Calculated properties

ordered Zr$_{0.75}$Ti$_{0.25}$O$_{2}$ (I$\bar{4}$2m), interstitial F atom by r2SCAN, against HSE06's band edges -> donor ionization energy 3.29 eV, acceptor ionization energy 1.84 eV, ionization energy of the deepest defect level, measured from the nearer band edge 1.84 eV
Mo$_{2}$MgLa$_{4}$O$_{12}$ (P$\bar{1}$) by r2SCAN+U -> formation energy from the elements -3.12 eV/atom
Tl2SeS (Fmmm) by r2SCAN+rVV10 -> elastic shear modulus 15 GPa, Young modulus 39 GPa
GaZnAgSe$_{3}$(110) slab (I$\bar{4}$2d) by r2SCAN -> ionisation energy 5.91 eV
stibnite Sb$_{2}$S$_{3}$(001) slab, slab: large by the study of adsorption in HSE06+D4 (starting from r2SCAN+rVV10's structures) -> energy of adsorption of CO from the D4-corrected HSE06 hybrid functional -0.14 eV
D022-Ga$_{3}$Ti by r2SCAN -> volumetric mass density 6.91 g cm⁻³, formation energy with respect to competing phases -35 meV per atom, crystal binding energy relative to isolated atoms 3.70 eV/atom, density of states at the Fermi level 0.33 per eV per atom
CuIrLa(101) slab (Imma) by r2SCAN -> electron work function 2.68 eV
NbTe2 (R3m), scheme: MBD-FI, parts: layers by HSE06 without dispersion (on r2SCAN+rVV10's structures) -> HSE06 exfoliation energy without dispersion correction -0.1 meV/Å²
high-temperature V$_{3}$O$_{5}$ (C2/c) by r2SCAN -> magnetization M 0.62 Bohr magnetons per atom
ordered SrGe$_{0.5}$Si$_{0.5}$As$_{2}$ (I$\bar{4}$) by r2SCAN+rVV10 -> elastic shear modulus 17 GPa, Young modulus 46 GPa
monoclinic double perovskite TaGdSr$_{2}$O$_{6}$ by r2SCAN (remark: the magnetic order is undecided) -> largest atom-resolved magnetic moment 6.84 μB, magnetic polarization J 0.57 T, lowest energy among non-FM spin configurations, referenced to FM 0.0 meV per magnetic atom
TaRu5 (P-62m) by LDA -> B$_{0}$ 332 GPa
Nb$_{4}$RhCu$_{8}$Y$_{3}$Sr$_{8}$O$_{32}$ (P1) by r2SCAN+U -> cell volume per atom 12.3 Å3/atom
Pt$_{2}$Ca$_{3}$Ge$_{3}$ (Cmcm), neutral Pt vacancy by r2SCAN -> total magnetic moment change ΔM upon vacancy formation 0.00 μB
Zn$_{2}$HgSe$_{2}$S (Cmc2$_{1}$) by HSE06 -> valence band complexity factor N$_{v}$*K* from HSE06 0.9, smallest principal hole effective mass (HSE06) 0.48 mₑ, largest eigenvalue of the HSE06 hole effective mass tensor 1.06 mₑ, minimum vertical separation between the two highest valence bands near the VBM (HSE06) 0.02 eV, assured N$_{v}$*K* for holes (HSE06) 0.9, assured hole DOS mass m$_{dh}$ calculated with the HSE06 hybrid functional 0.70 mₑ
Sc$_{5}$O$_{2}$ (C2/m) by r2SCAN+rVV10 -> magnetization M 0.00 Bohr magnetons per atom